Simulation summary

Compound & Symmetry & Case & Theory & Remark & Result \\
\hline
LaAu2In & P63/mmc & (10-10) surface, 12.5 Å film & BEEF-vdW & doubtful: it includes the strain energy of another functional's geometry & surface energy 0.9 J/m2 \\
CoPdNiSi6 & P3m1 & neutral Pd-on-Co antisite, 36-atom cell & vdW-DF3-opt2 & - & density of states within about 0.4 eV of the Fermi level 0.240 states/eV per atom \\
Sn$_{2}$PbS$_{2}$Se(001) surface & Cmc2$_{1}$ & 8.8 Å film & HISS & - & electron affinity 3.5 eV \\
Ni$_{3}$Si$_{4}$ & C2/m & - & DFT-r2SCAN & - & volume 13 Å³/atom \\